First-principles data

* Se1 Te1 Zn2 (I-42d, tetragonal): r²SCAN+rVV10 rms atomic displacement of zinc per Cartesian direction at 298 K 0.117 Å, rms atomic displacement of tellurium per Cartesian direction at 298 K 0.100 Å, rms atomic displacement of selenium per Cartesian direction at 298 K 0.099 Å
* Al1 B2 Li3 O6 (P-1, triclinic): DFT-r2SCAN rms atomic displacement of lithium per Cartesian direction at 298 K 0.113 Å, rms atomic displacement of aluminum per Cartesian direction at 298 K 0.077 Å, rms atomic displacement of boron per Cartesian direction at 298 K 0.080 Å, rms atomic displacement of oxygen per Cartesian direction at 298 K 0.093 Å
* sanguite (potassium copper trichloride): r²SCAN+rVV10 rms atomic displacement of potassium per Cartesian direction at 298 K 0.168 Å, rms atomic displacement of copper per Cartesian direction at 298 K 0.144 Å, rms atomic displacement of chlorine per Cartesian direction at 298 K 0.153 Å
* D022 NbPd3 (I4/mmm): DFT-r2SCAN rms atomic displacement of niobium per Cartesian direction at 298 K 0.065 Å, rms atomic displacement of palladium per Cartesian direction at 298 K 0.066 Å
* CaSnO2S (P4mm): DFT-r2SCAN rms atomic displacement of calcium per Cartesian direction at 298 K 0.083 Å, rms atomic displacement of tin per Cartesian direction at 298 K 0.066 Å, rms atomic displacement of oxygen per Cartesian direction at 298 K 0.082 Å, rms atomic displacement of sulfur per Cartesian direction at 298 K 0.093 Å
* PrOI (P4/nmm): r²SCAN+rVV10 rms atomic displacement of praseodymium per Cartesian direction at 298 K 0.083 Å, rms atomic displacement of oxygen per Cartesian direction at 298 K 0.090 Å, rms atomic displacement of iodine per Cartesian direction at 298 K 0.112 Å
* Cs1 S2 Tb1 (R-3m, rhombohedral): r²SCAN+rVV10 rms atomic displacement of cesium per Cartesian direction at 298 K 0.125 Å, rms atomic displacement of terbium per Cartesian direction at 298 K 0.086 Å, rms atomic displacement of sulfur per Cartesian direction at 298 K 0.093 Å
* Br2 Nb1 S2 (P-1, triclinic): r²SCAN+rVV10 rms atomic displacement of niobium per Cartesian direction at 298 K 0.092 Å, rms atomic displacement of sulfur per Cartesian direction at 298 K 0.116 Å, rms atomic displacement of bromine per Cartesian direction at 298 K 0.113 Å
* Cu1 In1 S1 Se1 (Cc, monoclinic): DFT-r2SCAN rms atomic displacement of copper per Cartesian direction at 298 K 0.134 Å, rms atomic displacement of indium per Cartesian direction at 298 K 0.108 Å, rms atomic displacement of selenium per Cartesian direction at 298 K 0.103 Å, rms atomic displacement of sulfur per Cartesian direction at 298 K 0.103 Å
* Cu1 La1 Se1 Sr1 Te2 (Cmcm, orthorhombic): r²SCAN+rVV10 rms atomic displacement of strontium per Cartesian direction at 298 K 0.122 Å, rms atomic displacement of lanthanum per Cartesian direction at 298 K 0.096 Å, rms atomic displacement of copper per Cartesian direction at 298 K 0.147 Å, rms atomic displacement of tellurium per Cartesian direction at 298 K 0.102 Å, rms atomic displacement of selenium per Cartesian direction at 298 K 0.096 Å
* Bi2 Cl1 O4 Tm1 (P4/mmm, tetragonal): DFT-r2SCAN rms atomic displacement of thulium per Cartesian direction at 298 K 0.075 Å, rms atomic displacement of bismuth per Cartesian direction at 298 K 0.073 Å, rms atomic displacement of oxygen per Cartesian direction at 298 K 0.083 Å, rms atomic displacement of chlorine per Cartesian direction at 298 K 0.128 Å
* Sr9Cu2Zn4O14 (C2/m): DFT-r2SCAN rms atomic displacement of strontium per Cartesian direction at 298 K 0.084 Å, rms atomic displacement of copper per Cartesian direction at 298 K 0.090 Å, rms atomic displacement of zinc per Cartesian direction at 298 K 0.080 Å, rms atomic displacement of oxygen per Cartesian direction at 298 K 0.092 Å